Computed values

A rhodium-on-iridium substitution (RhIr) in Ir1 Mg1 Zn2 (space group No. 139) (1 in every 9 substituted) was studied in PBEsol, where its electronic DOS in a window of about ±0.4 eV centered on the Fermi energy equals 0.352 states/eV per atom.
Within MS-PBEl, In1 Mg7 Sn2 (space group No. 139) is found to have an electronic DOS in a window of about ±0.4 eV centered on the Fermi energy of 0.267 states/eV per atom.
Within r²SCAN, a neutral Ni vacancy (next to 4 Mo and 8 Pt) in MoPt4Ni3 (space group C2/m) (32-atom cell) is found to have an electronic DOS in a window of about ±0.4 eV centered on the Fermi energy of 1.019 states/eV per atom and a maximum local spin moment of 1.032 Bohr magnetons.
As1 Ga1 In3 N3 (space group No. 6) was studied in rev-vdW-DF2, where its electronic DOS in a window of about ±0.4 eV centered on the Fermi energy equals 0.111 states/eV per atom.
Within PBEsol, a neutral ruthenium vacancy defect (VRu) (6-fold site) in Hf4 Ru7 Si6 (space group No. 229) (34-atom host supercell) is found to have an electronic DOS in a window of about ±0.4 eV centered on the Fermi energy of 0.699 states/eV per atom.
Within PBEsol, Au6 Pd1 Sn1 (space group No. 187) is found to have an electronic DOS in a window of about ±0.4 eV centered on the Fermi energy of 0.335 states/eV per atom.
Cd1 Cu2 O3 (space group No. 10) was studied in PBEsol (remark: doubtful: it relaxed to a cell whose proportions differ from the given one's by over 8%), where its electronic DOS in a window of about ±0.4 eV centered on the Fermi energy equals 0.315 states/eV per atom.
Within PBEsol, a neutral antimony-on-arsenic antisite (SbAs) in As1 Sb1 U1 (space group No. 129) (24-atom host supercell) is found to have an electronic DOS in a window of about ±0.4 eV centered on the Fermi energy of 1.965 states/eV per atom and a maximum local spin moment of 1.679 Bohr magnetons.
A neutral nitrogen vacancy defect (VN) (site 2 of 8) in Hf1 N8 Nb5 Ta2 (space group No. 1) (32-atom host supercell) was studied in HSE06, where its electronic DOS in a window of about ±0.4 eV centered on the Fermi energy equals 0.196 states/eV per atom.
Within BLYP, a neutral palladium vacancy defect (VPd) (next to 4 Sb) in Ba1 P1 Pd2 Sb1 (space group No. 139) (30-atom host supercell) is found to have an electronic DOS in a window of about ±0.4 eV centered on the Fermi energy of 0.420 states/eV per atom.
Within LDA, a neutral molybdenum-on-titanium antisite (MoTi) in Mo1 Sn1 Ti1 (space group No. 139) (30-atom host supercell) is found to have an electronic DOS in a window of about ±0.4 eV centered on the Fermi energy of 0.800 states/eV per atom.
A neutral Sn vacancy in MgPt6Sn (space group P4/mmm) (32-atom cell) was studied in MS0, where its electronic DOS in a window of about ±0.4 eV centered on the Fermi energy equals 0.672 states/eV per atom.
Ag3As2O8 (space group P-1) was studied in HSE06, where its electronic DOS in a window of about ±0.4 eV centered on the Fermi energy equals 0.218 states/eV per atom.
A ruthenium-on-iron substitution (RuFe) in molybdenum iron boride (space group No. 127) (1 in every 6 substituted) was studied in MGGAC, where its electronic DOS in a window of about ±0.4 eV centered on the Fermi energy equals 0.465 states/eV per atom, its electron spin polarization in an energy window around EF equals 4.49 %, its total spin magnetic moment of the cell equals 12.9 Bohr magnetons and its maximum local spin moment equals 2.369 Bohr magnetons.
C1 Hf2 Sn1 (space group No. 160) was studied in r²SCAN, where its electronic DOS in a window of about ±0.4 eV centered on the Fermi energy equals 0.311 states/eV per atom.
A sulfur-on-boron substitution (SB) (site 2 of 3) in yttrium tetraboride (space group No. 127) (S doping level: 6.25%) was studied in LDA, where its electronic DOS in a window of about ±0.4 eV centered on the Fermi energy equals 0.167 states/eV per atom.